DFT results

r2SCAN+rVV10 run on cadmoselite (CdSe), F(i) defect finished: QTAIM charge of the F atom with the defect in the +1 charge state = -0.77 e